Simulation summary

Within r2SCAN+rVV10 on rescaled r2SCAN geometries, F hopping between interstitial positions in trigonal Ta₂N (P3̄1m, No. 162) (remark: not checked against measurements; reaching this path from the most stable site may cost more) is found to have an activation energy for migration in the (001) plane neglecting zero-point energy of 0.96 eV and an Em in the (001) plane (incl. r2SCAN ZPE) of 0.91 eV.
Within optB88-vdW//rev-vdW-DF2, *MoO₂I₂ → *MoO₂I + *I on Mo(110) predosed with carbon to 8.9 atoms nm⁻² (lateral cell area: 1.12 nm²) (remark: the same calculation in rev-vdW-DF2 missed its lab check on clean surfaces' barriers; the surface itself rearranges; the layer rearranges into a higher form than its reference, and a lower one may exist; it may split as it lands; the layer has a lower arrangement that the search missed; may include a further rebuilding of the surface; the top lies below the separated reactants or products) is found to have an Ea from the adsorbed reactant of 0.14 eV.
Within DFT (r2SCAN), orthorhombic Lu₂NiSn₆ (Cmmm, No. 65) (r2SCAN-relaxed structure, a < c < b) is found to have a ballistic-limit conductance per cross-sectional area, current crossing the (001) plane of 0.438 ×10¹⁵ S/m², a ballistic-limit conductance per cross-sectional area, current crossing the (100) plane of 0.506 ×10¹⁵ S/m², a ballistic-limit conductance per cross-sectional area, current crossing the (010) plane of 0.233 ×10¹⁵ S/m², a ballistic-limit conductance per cross-sectional area, current crossing the (110) plane of 0.499 ×10¹⁵ S/m², a ballistic-limit conductance per cross-sectional area, current crossing the (101) plane of 0.457 ×10¹⁵ S/m² and a ballistic-limit conductance per cross-sectional area, current crossing the (011) plane of 0.434 ×10¹⁵ S/m².
SiH₂OCH₃* → CH₃O* + SiH₂* on Si-terminated NbSi₂(101̄2) was studied in rev-vdW-DF2, where its O–Si distance in the transition state, breaking bond equals 2.37 Å, its rigid-slab imaginary frequency at the first-order saddle point, given as a positive number equals 115 1/cm, its net Bader charge of the adsorbate at the transition state equals -0.87 e and its ZPE correction to the forward barrier equals -0.03 eV.
Within LAK ΔSCF on r2SCAN geometries, a random atom in amorphous phase of In-Ga-Zn-O with 5:1:3 cation stoichiometry (pristine structure) (remark: not checked against measurements; a learned potential made the glass) is found to have an avg. ΔBE(Zn 2p) (8 sites, vs. mean Zn BE of the defect-free film) of -0.07 eV, a shift in Zn 2p core-electron binding energy (ΔCEBE) from the Zn average of the film without defects, minimum of 8 sites of -0.39 eV, a shift in Zn 2p core-electron binding energy (ΔCEBE) from the Zn average of the film without defects, maximum of 8 sites of 0.58 eV and a Zn 2p ΔBE spread (1σ over 8 sites) of 0.31 eV.
Nb(NtBu)(NEt2)3 adsorbed on bare Cu(111) (adsorbed as the whole molecule, 0.67 per square nanometre) was studied in rev-vdW-DF2 (remark: the same calculation in r2SCAN+rVV10 missed its lab check), where its binding energy to the surface (negative if bound) equals -1.21 eV.
Within DD-PBE0 on HSE06 geometries, Sb on Si's site next to a vacancy of Si in diamond cubic Si (Fd-3m) (charge -2, spin 1/2, about D3d symmetry, nucleus: Sb with 6 Si at 2.82 to 2.83 Å, part of the defect, 2.82 Å from the atom with the most spin) (remark: probably depends on the cell's size; sensitive to the k-mesh) is found to have a ¹²¹Sb NQCC of -151 MHz and a site spin magnetisation (Voronoi-cell integration) of 0.067 electrons.
An O atom (bonded to 3 Ga; 2.78 Å from the defect) at interstitial H (charge -1; as H on metal; nearest metals Ga at 1.6 Å, Ga at 1.9 Å, Ga at 2.6 Å, Zn at 2.7 Å and Zn at 3.2 Å) in amorphous Ga-Zn oxide (Ga:Zn = 2:1) was studied in DFT (r2SCAN) (remark: not checked against measurements; a learned potential made the glass; usually not the lowest form at this charge; without the cell's charged background, about 0.2 eV higher per unit of positive charge; with the core hole its sign may differ), where its ΔEB(O 1s, initial state) with respect to the pristine-film O average equals 0.04 eV and its initial-state contribution to the O 1s binding energy shift, referenced to the same atom with no defect present equals -0.23 eV.
A Si atom (bonded to 3 Si at 2.39 to 2.43 Å and 1 Ge at 2.42 Å; 2.3 Å into the Si0.5Ge0.5 from the interface) in a stack of SiO₂ on unstrained Si₀.₅Ge₀.₅(001) was studied in PBEsol ΔSCF on HSE06 geometries (remark: atoms' shifts narrowly missed their lab check; one small model of the interface; the alloy is an ordered stand-in; the frozen core made Si's shifts 12% too large in test molecules), where its Si 2p chemical shift from the average binding energy in the bulk-like region of the Si₀.₅Ge₀.₅ equals -0.08 eV, its Si 2p core-level shift in the initial-state approximation, referenced to the mean line inside the Si₀.₅Ge₀.₅ equals -0.12 eV and its final-state contribution to the Si 2p core-level shift relative to the mean line inside the Si₀.₅Ge₀.₅ equals 0.04 eV.
Within hybrid DFT (HSE06), an N vacancy near the interface of Si3N4 on the polar faces of Al0.25Ga0.75N (5.3 Å into the amorphous Si3N4 from interface 2, the N face, (000-1), of Al0.25Ga0.75N against Si3N4, at a site bonded to 3 Si) (remark: one site in one model) is found to have an integrated spin density in charge state +3 of 0.00 μ_B and a shortest Si···Si separation across the vacancy, charge state +3 of 4.91 Å.
electron ionization of gaseous La(SiH₃)₃ with neutral loss of La(SiH₃)₂ to leave SiH₃⁺ and 2 free electrons was studied in ωB97M-V//ωB97X-D3(BJ) (remark: not checked against measurements), where its thermochemical threshold at 0 K equals 10.31 eV.
Within ωB97M-V//ωB97X-D3(BJ), the gas-phase dissociative electron attachment e⁻ + (CH2SiCl2)2 → C2H4Cl3Si2⁻ (SMILES Cl[Si]1C[Si](Cl)(Cl)C1) + Cl (parent molecule: 1,1,3,3-tetrachloro-1,3-disilacyclobutane) (remark: not checked against measurements) is found to have a thermochemical threshold at 0 K of 2.35 eV.
Within DFT (LDA), vacancy-compensated antipolar Pbca-ZrO₂ (12.5 cation% Gd, 6.25 cation% Si, 3.12% of O sites vacant) (zero pressure, one Zr₂₆Gd₄Si₂O₆₂ SQS) (remark: not checked against measurements; 4f levels left out) is found to have a computed Eg (counting any defect levels) of 3.61 eV.
Within scalar-relativistic r2SCAN, a single gas-phase pair of neutral Nb and Xe atoms (head-on approach along the lowest potential curve found, at the stated c.m. energy) (remark: not checked against measurements) is found to have a r_min at 1000 eV of 0.711 Å and a r_min at 3000 eV of 0.508 Å.
Within DFT (LDA), 2L MoSi₂N₄ (parallel, AbBcBbA BcCaCcB) (site order: bottom to top, uppercase = anion) (remark: not checked against measurements) is found to have a VBM relative to the vacuum level above of -5.409 eV and a vacuum-aligned CBM (top-side vacuum reference) of -3.813 eV.
Within r2SCAN+rVV10, wurtzite-structure GaN with 8.33% of its cation sites occupied by Gd ((0001) film, biaxial strain ε = +3%, one quasi-random cation arrangement in a Ga₄₄Gd₄N₄₈ cell) (remark: not checked against measurements) is found to have a vL along c at constant D of 7.14 km s⁻¹.